Simulation summary

compound, space group, theory, remark, heat of formation [eV per atom]
orthorhombic Co5Rh3, No. 25, BEEF-vdW, doubtful: it includes the strain energy of another functional's geometry, 0.07